DFT results

formula	symmetry	case	theory	γ_surf [J/m^2]
Ta6ReAu	Pm-3	(201) surface	r2SCAN+rVV10	3.33